According to DFT-r2SCAN, the calcium-carbon pair (Ca_Zr–C_O) in baddeleyite (ZrO2) (charge +4, at a 3-fold site of O, C1 symmetry) has an average C–O bond length over 3 bonds to the defect C of 1.280 Å and a total spin moment m_spin of 0 Bohr magnetons.

According to HSE06 at r2SCAN's lattice, the yttrium-carbon pair (Y_Al–C_Al) in α-Al2O3 (charge +2, C1 symmetry) has an average C–O bond length over 3 bonds to the defect C of 1.288 Å.